Calculated properties

With rev-vdW-DF2, we obtain for the band of the bend of CH bonded to two C (mixed with the C-C stretch of CH bonded to two C; the 2nd highest in wavenumber of 6 such; one mode per cell) at the reacting site after the step O-H* + SiPh(OMe)3 → O-SiPh(OMe)2* + MeOH on amorphous SiO2 with 4.1 OH per nm² (1.5 nm² cell) (remark: not checked against measurements; one small patch, and a learned potential made the glass; the product may have lower forms) an infrared intensity (per cell, field normal to the surface) of 1.5 km/mol. Calculations on the band of the Si-Si stretch of SiH3 bonded to Si (mixed with the motion of the slab's own bonds; one mode per cell) at the reacting site after the step SiH4(g) → SiH3* + H* (at the two atoms of one dimer (bare Si and bare Si)) on clean Si0.25Ge0.75(001)-2×1 (simulation cell of 2.5 nm²) with r2SCAN+rVV10 (remark: not checked against measurements; this method's intensities are noisy on Si and Ge, and weak ones by twofold or more; the product may have lower forms) yield an infrared intensity (per cell, field normal to the surface) of 0.3 km/mol. Calculations on the band of the Si-O stretch of OH bonded to Si (mixed with the motion of the slab's own bonds; the lower in wavenumber of 2 such; 11 modes per cell) on 4H-SiC(0001), with one OH on each top Si atom (1.0 nm² cell) with DFT-PBEsol (remark: not checked against measurements; an idealized termination; rough, from few k-points) yield an infrared intensity (per cell, summed over both in-plane directions) of 290 km/mol. Calculations on the band of the umbrella of CH3 bonded to C (mixed with the wag of CH2 bonded to C and N; 4 modes per cell) at the reacting site after the step N-H* + Hf(NEtMe)4 → N-Hf(NEtMe)3* + HNEtMe on β-phase Si3N4 (0001) surface with areal densities of 6.0 NH2/nm² and 6.0 NH/nm² (simulation cell of 1.5 nm²) with r2SCAN+rVV10 (remark: not checked against measurements; the product may have lower forms) yield an infrared intensity (per cell, field normal to the surface) of 11 km/mol.